formula, symmetry, method, result
Ba2Ag2Ga, C2/m, r2SCAN, E_above_hull 66 meV atom⁻¹; atomization energy per atom 2.83 eV atom⁻¹; electronic density of states at the Fermi level N(E_F) 0.59 per eV per atom; unrenormalized Sommerfeld coefficient γ_0 7.00 mJ/(mol K²)
Fe4Co3, #139, r2SCAN+SOC, magnetic anisotropy energy density -0.029 MJ/m³; MAE -0.0021 meV per magnetic atom
K2RhO3, P63/mcm, r2SCAN shifted to the HSE06 gap, n(E ⊥ c) at 589 nm 2.09; index of refraction along c at a wavelength of 589 nm 0.59
Sr8IrAu2, #12, r2SCAN+rVV10, magnitude of the Au quadrupole coupling constant 56.7 MHz; maximum gold nuclear quadrupole resonance (NQR) frequency 28.7 MHz
Bi2HgF12, #2, r2SCAN+rVV10, electric field gradient V_zz at Hg 9.86 ×10²¹ V/m²; asymmetry parameter η of the Hg EFG tensor 0.19
Y7Pd2Pt2, Imm2, r2SCAN, electric field gradient V_zz at Pt -20.6 ×10²¹ V/m²; asymmetry parameter η of the Pt EFG tensor 0.81
La4NiIr2, #12, r2SCAN, electric field gradient V_zz at Ir -26.4 ×10²¹ V/m²; asymmetry parameter η of the Ir EFG tensor 0.12
Ge2IrTe2Se2, #12, r2SCAN+rVV10, magnitude of the Ir quadrupole coupling constant 175 MHz; maximum iridium nuclear quadrupole resonance (NQR) frequency 88.9 MHz